Calculated properties

With r2SCAN+rVV10, we obtain for a gain peak (mostly the O-H stretch of weakly hydrogen-bonded OH bonded to two Hf; the lower in wavenumber of 2 such) in the infrared difference spectrum (after less before, reacting groups only, field normal to the surface, 20 cm-1 line width) of the step O-H* + HfCl4 → O-HfCl3* + HCl on OH-terminated amorphous HfO₂ (6.7 OH nm⁻²) (cell area 1.2 nm²) (remark: such values missed their lab check in r2SCAN+rVV10; one small patch, and a learned potential made the glass; the product may have lower forms) a harmonic wavenumber of 3676 cm-1.
With RPBE on r2SCAN+rVV10 geometries, we obtain for lone Ca adatom on a suspended 1H-MoS₂ sheet, one layer thick, where the three S columns around one ring are vacant (remark: the same calculation in r2SCAN+rVV10 missed its lab check; a lower state that displaces an atom of the sheet isn't counted) a binding energy (at its deepest site, against the free atom, positive if bound) of 3.93 eV and an energy relative to an adatom on the pristine sheet (at its deepest site) of -3.18 eV.
With r2SCAN+rVV10, we obtain for a C atom (in C2H5Cl3W; bonded to 3 H and C) of the adsorbed product of the step O-WCl4* + BEt3 → O-WEtCl3* + BEt2Cl (earlier: WCl5 binds at O-H and loses Cl as HCl) on (101) surface of α-cristobalite SiO₂ with a single-silanol density of 4.9 nm⁻² (coverage 0.61 × 10¹⁴ cm⁻²) (remark: the product may have lower forms) a bond length C-H of 1.09 Å, a bond length C-C of 1.53 Å and a height above the adsorbate-free surface's top heavy atom of 1.8 Å.
With RPBE on rescaled r2SCAN geometries, we obtain for a free-standing 0.42 nm diameter [10-10] nanowire of Ti (P6₃/mmc, No. 194) (temperature 300 K, axial current flow, 4 atoms in the 1D unit cell) (remark: not checked against measurements) a ballistic conductance of 3.99 G₀, a ballistic conductance per cross-sectional area of 2.22 ×10¹⁵ S/m², a ratio to the bulk's ballistic conductance per area of 3.70, a ratio to the bulk's conductivity (at the same constant relaxation time) of 4.29 and a share of the ballistic conductance in the majority spin channel of 50 %.
Calculations on a Sr dopant on a Zr site in monoclinic ZrO₂ (P2₁/c, No. 14) (charge -1, spin 1/2, about C1 symmetry, nucleus: Zr with 7 O at 1.98 to 2.34 Å, 2.11 Å from the atom with the most spin) with r2SCAN on HSE06 geometries (remark: this charge is never the stable one; the isotropic part is numerically unsure by about 3 MHz; the isotropic part lacks core polarization; in a test radical the isotropic part was over 25% off the all-electron value) yield an isotropic ⁹¹Zr hyperfine coupling a of 11.4 MHz.
Calculations on H loss from Si₂H₆* to give SiH₃SiH₂* and H* on the Si-terminated (112) facet of tetragonal-phase MoSi₂ already carrying 4.8 Cl adatoms per nm² (surface cell area 1.24 nm²) with RPBE//rev-vdW-DF2 (remark: not checked against measurements; the surface itself rearranges; the layer rearranges into a higher form than its reference, and a lower one may exist) yield a reaction energy (each species adsorbed separately) of 0.05 eV.
With PBE0-D3(BJ)//ωB97X-D3(BJ), we obtain for the pre-reactive complex of the abstraction AlCl₃ + GeH₃ → AlCl₂ + GeH₃Cl in the gas phase (in the doublet electronic state) (remark: not checked against measurements) an enthalpy at 298 K relative to the separated reactants of -49.6 kJ/mol.
With HSE06 ΔSCF, we obtain for a Ge atom (bonded to 3 Si at 2.39 to 2.72 Å and 1 Ge at 2.43 Å; 2.1 Å from the defect's centre; 7.7 Å into the Si0.75Ge0.25 from the other interface) at a Si vacancy (charge -2; 8.9 Å into the Si0.75Ge0.25 from the interface) in a stack of Si₀.₇₅Ge₀.₂₅(001)/SiO₂ heterostructure with the Si₀.₇₅Ge₀.₂₅ epitaxially strained to Si (remark: atoms' shifts narrowly missed their lab check; one small model of the interface; the alloy is an ordered stand-in) a core-level Ge 2p binding-energy shift (relative to the mean line inside the Si0.75Ge0.25 without the defect) of -1.01 eV.